Calculations on diffusion of the interstitial H along the coincidence interface of tetragonal MoSi2(110) with Ta-terminated WC-type TaN(0001) (near-coincidence 4:9 cell, rotated through 0.1°, TaN layer under 2.8% and 2.5% in-plane strain) with GGA-PBEsol (remark: the same calculation in r2SCAN missed its lab check; an idealized interface) yield a migration barrier along [1̄11] of 0.63 eV, a migration energy in the plane, orthogonal to [1̄11] of 0.63 eV, a migration barrier along the easiest direction, referenced to bulk of 0.21 eV and a migration barrier in the easiest direction minus the bulk's, plus the segregation energy of -0.79 eV. With RPBE//r2SCAN+rVV10, we obtain for the etch step (*Si)2(*SiCl)SiCl + Cl(g) → (*Si)2SiCl2 + *SiCl• (Cl• breaking the Si-Si dimer bond; biaxially strained by -2%) on Si(100) 2×1 with both atoms of every dimer bearing one Cl (surface unit cell of 1.14 nm²) (remark: not checked against measurements; without the halogen atom's spin-orbit coupling) an E_ads of the reactant prior to reaction (more negative = stronger binding) of -0.14 eV and a reaction energy ΔE_r from the isolated reactants to the product of -0.51 eV. With r2SCAN-D4//ωB97X-D3(BJ), we obtain for the product complex of the gas-phase abstraction Ru(EtCp)(dmpd) + F → Ru(cyclo[C(CHCH3)CHCHCHCH])(dmpd) + HF (doublet; dmpd: 2,4-dimethylpentadienyl) (remark: not checked against measurements) a ΔH_298 with respect to the isolated reactants of -246.6 kJ/mol. With r²SCAN, we obtain for an Ag-on-N substitution in Ta₄N₃ in I4/mmm, #139 (vacancy-ordered rock-salt structure, lowest-energy inequivalent site) (remark: not checked against measurements; the ideal crystal is unstable in this method) a solution energy of Ag relative to bulk Ag and N₂ of 8.84 eV. With r²SCAN, we obtain for interstitial O in MgZn3Se4 in P-43m (an ordered alloy) a nearest-neighbour O–Se distance, charge state +1 of 1.79 Å and a nearest-neighbour O–Se distance, charge state 0 of 1.84 Å. With r2SCAN-D4/SMD//B3LYP-D4, we obtain for the water-induced splitting of the Si–N linkage of Si(NH₂)₃-NH₂ (a molecular model of silicon nitride) in aqueous media (microsolvated with 1 extra H2O, in neat H2O, associative (via adduct)) (remark: this method missed its lab check) a Gibbs free energy of association of the separated reactants into the reactant complex at 25 °C of 5.9 kJ/mol, a Gibbs energy change at 25 °C on going from the separated reactants to transition state 1 (Si-O formation accompanied by 2 H transfers) of 75.8 kJ/mol, a Gibbs free energy change for forming the intermediate adduct from the separated reactants at 25 °C of -4.7 kJ/mol and a ΔG of the product complex vs. separated reactants (25 °C) of -49.3 kJ/mol. Calculations on a Hf atom (bonded to O, H and 11 C, and to Mo of the surface) of intact adsorbed Hf(MeCp)2Me(OMe) on Mo(110) (clean surface) (adsorbate coverage of 0.65 per nm²) with RPBE ΔSCF on r2SCAN+rVV10 geometries (remark: its lab check passed, but had no case like this; partly dissociated, with a bond stretched by over 18%; its calibration, in a metal, may not carry over; at best metastable, as a reacted form is lower; less sure for a transition metal in a compound) yield a binding energy of the Hf 4f7/2 photoemission line (zero at the Fermi level, calibrated using one measured line) of 16.20 eV. Calculations on the reaction O-H* + Si2Cl6 → O-Si(SiCl3)Cl2* + HCl (first ligand exchange; SiCl3 = trichlorosilyl) on OH-terminated amorphous InGaZnO₄ (6.9 OH/nm²) (surface cell area 1.16 nm²) with ωB97M-V//r2SCAN+rVV10 (remark: r2SCAN+rVV10 missed its lab check on barriers; a barrierless path may exist; a higher saddle may lie on the way; a lower path may exist; a more strongly bound state lies off this path; one patch of a glass that a learned potential made) yield an activation barrier from the adsorbed state of 0.77 eV and a max(E_j − E_i) over all states i and later states j of the reaction path, including the desorbed state of 0.77 eV. Calculations on an interstitial C atom close to the interface between Al₂O₃ and 4H-SiC(0001) (Al₂O₃/4H-SiC interface #2 (C-face, (0001̄)), 1.7 Å on the amorphous Al₂O₃ side, neighbours 1 Al + 2 O for q = 0 and 2 Al + 1 O for q = -4) with HISS (remark: one site in one model; a metastable level in HSE06; includes a wider rearrangement of the stack; involves a charge that breaks a bond of the interface's own; the defect moves or rebonds away from this site; not converged with the cell's size; the same calculation in HSE06 missed its lab check) yield a thermodynamic charge-state transition energy (-3/-4) measured from the valence band top of 4H-SiC of 2.25 eV. With HSE06 ΔSCF on r2SCAN+rVV10 geometries, we obtain for a surface Al atom (bonded to 3 N, and to F of the adsorbate; 0.8 Å below the adsorbate-free surface's top heavy atom; one of 3 alike) beside reacted F2 (split into 2 × F (on Al)) on clean AlN(101̄0) (adsorbate coverage of 1.08 per nm²) (remark: its lab check passed, but had no case like this; its calibration, in a metal, may not carry over; other products may be lower) a binding energy E_b of the aluminum 2p3/2 level with respect to the vacuum level of the surface without adsorbates (calibrated to one measured line) of 78.07 eV. With HSE06 on r2SCAN geometries, we obtain for an O atom (bonded to 4 Zn at 1.88 to 2.03 Å) in amorphous InZnO_x (In/Zn = 1/5) (pristine structure from quench run 3) (remark: such values missed their lab check; a learned potential made the glass; the sign means little, as η is near 1) a C_Q(¹⁷O) of 1.85 MHz. Calculations on the reaction Si2H6* → 2 SiH3* on Ni-terminated δ-Ni2Si(100) (axes b < a < c) precovered with 2.9 CH2CHCH2 per nm² (1.05 nm² surface supercell) with harmonic transition-state theory on rev-vdW-DF2 (remark: this method missed its lab check on clean surfaces' barriers; the layer rearranges into a higher form than its reference, and a lower one may exist; it may split as it lands; only an estimate, as no saddle converged) yield a decadic logarithm of the forward rate coefficient in s⁻¹ at 200 °C of 5.7, a decadic logarithm of the forward rate coefficient in s⁻¹ at 300 °C of 7.0 and a decadic logarithm of the forward rate coefficient in s⁻¹ at 400 °C of 8.0. With r2SCAN ΔSCF on r2SCAN+rVV10 geometries, we obtain for a C atom (in C2H5O; bonded to 2 H, O and C) of reacted Si(OEt)4 (split into C6H15O3Si (on Hf and O) and C2H5O (on Hf)) on monoclinic HfO₂(001) after fluorination, with 7.6 F atoms/nm² in bridge sites (adsorbate coverage of 0.95 per nm²) (remark: not checked against measurements; one of several forms of this termination; the surface is metastable, as it has a lower form; other products may be lower) a C 1s core-electron binding-energy shift referenced to the C with 2 H, O and C neighbours in gas-phase tetraethoxysilane of -0.51 eV, an initial-state part of the C 1s shift (relative to C bonded to 2 H, O and C in gaseous Si(OEt)4) of 0.70 eV and a final-state (screening) part of the C 1s shift (relative to C bonded to 2 H, O and C in gaseous Si(OEt)4) of -1.21 eV. With r2SCAN on r2SCAN+rVV10 geometries, we obtain for intact adsorbed CO2 on hydroxylated wurtzite ZnO(0001), with 5.6 bridging OH per nm² (coverage 0.92 per nm²) (remark: the slab has an unscreened polarization field; a bond of the surface opens) a vacuum-level shift upon adsorption (vs. the adsorbate-free surface) of 1.45 eV. With PBEsol at r2SCAN's lattice, we obtain for the P–As complex (P_N–As_N) in gallium mononitride (q = +1, point group C1) a mean separation of the defect's phosphorus atom from 4 neighbouring gallium atoms of 2.230 Å. With CCSD(T)//ωB97X-D3(BJ), we obtain for the gas-phase dissociative electron attachment e⁻ + 1,2,4,5-C6H2F4 → C6HF4⁻ (SMILES Fc1[c]c(F)c(F)cc1F) + H (parent molecule: 1,2,4,5-tetrafluorobenzene) (remark: not checked against measurements) a thermodynamic energy threshold E_thr at 0 K of 2.05 eV. Calculations on a vacancy of Mo beside O on Te's site in free-standing monolayer 2H-MoTe2 with rev-vdW-DF2 (remark: not checked against measurements) yield a formation energy when neutral (from O2 gas, bcc Mo and solid Te) of 1.36 eV. With HISS, we obtain for an Ag-on-Sn substitution in cassiterite (tin(IV) oxide) (net magnetization 0 μB (q = +1), 1 μB (q = 0)) (remark: a lower electronic state was found; such values missed their lab check) a structural relaxation energy of the q = +1 state from the atomic positions of the q = 0 state of 0.94 eV, a HR factor, q = +1, starting at the q = 0 geometry of 17, a ħΩ (charge +1, +1/0 configuration coordinate) of 50 meV, a structural relaxation energy of the q = 0 state from the atomic positions of the q = +1 state of 1.02 eV, a HR factor, q = 0, starting at the q = +1 geometry of 19 and a ħΩ (charge 0, +1/0 configuration coordinate) of 47 meV. With r2SCAN+rVV10, we obtain for the polar Pca2₁ phase of HfO₂ with 6.25 cat.% La and H on 3.12% of anion sites (stress-free, Hf₃₀La₂O₆₂H₂ SQS supercell, one configuration) a volume per cation of 33.71 Å^3 and an average anion off-centring along the polar direction, relative to the fluorite sites of 0.280 Å. With r²SCAN, we obtain for the Ga-O pair (Ga on Si's site and O off-centre on a vacant Ni site) in NiSi in Pnma (MnP type structure, 96-site supercell, 2.95 Å apart, on lattice sites 2.26 Å apart, sharing no host neighbours, O beside 3 Si) a change in relaxation volume upon pair formation of -0.1 Å^3, a max. displacement of a matrix atom of 0.31 Å, a partial charge on gallium from Bader analysis of 0.44 e, a nearest Ga–Ni separation of 2.42 Å, a displacement of Ga from the ideal lattice site of 0.17 Å and a partial charge on oxygen from Bader analysis of -1.73 e. Calculations on a Zn atom (bonded to 4 O; 3.55 Å from the defect) at two interstitial H from a split H2 (charge 0; as one H on metal and a hydroxyl; the metals nearest to either H are Zn at 1.6 Å, Zn at 2.4 Å, Zn at 2.4 Å, Zn at 2.5 Å and In at 2.6 Å) in amorphous InZnO_x (In/Zn = 1/2) with r²SCAN (remark: not checked against measurements; a learned potential made the glass; with the core hole its sign may differ) yield an initial-state Zn 1s core-level binding energy shift relative to the Zn average in the defect-free film of 0.01 eV and a ΔE_B(Zn 1s, initial state) with respect to the same site in the defect-free cell of -0.07 eV. With GGA-PBEsol, we obtain for the band of the Mo-O stretch of O bonded to Mo (one mode per cell) at the reacting site after the step O-MoOCl3* + H2O → O-MoOCl2(OH)* + HCl (earlier: MoOCl4 binds at O-H and loses Cl as HCl) on OH-terminated α-cristobalite SiO₂(101) with 4.9 single Si-OH groups per nm² (1.6 nm² supercell) (remark: not checked against measurements; the product may have lower forms; rough, from few k-points) an in-plane infrared intensity I_x + I_y per cell of 130 km/mol. With LAK on r2SCAN geometries, we obtain for an O atom (neighbours Ga at 1.85 Å (which has 4 O), Ga at 1.87 Å (5 O), Zn at 1.98 Å (4 O); 3.85 Å from the defect) at interstitial H (charge -1; as H on metal; nearest metals Ga at 1.6 Å, Ga at 2.0 Å, Ga at 2.5 Å, Ga at 3.1 Å and Zn at 3.4 Å) in amorphous GaZnO_x (Ga/Zn = 2/1) (remark: such values missed their lab check; a learned potential made the glass; usually not the lowest form at this charge) a C_Q(¹⁷O) of 2.53 MHz and an EFG tensor asymmetry of 0.81. With PBEsol ΔSCF on r2SCAN+rVV10 geometries, we obtain for a C atom (in C2H5; bonded to 2 H and C, and to Ge of the surface; one of 2 alike) of the adsorbed product of the step ZnEt* → Zn* + Et* (earlier: ZnEt2 dissociates at its bond to Et) on bare Ge(100) in the p(2×2) buckled-dimer reconstruction (adsorbate coverage of 0.78 per nm²) (remark: its lab check passed, but had no case like this; the product may have lower forms) a binding energy E_b of the carbon 1s level with respect to the vacuum level of the surface without adsorbates (calibrated to one measured line) of 288.74 eV.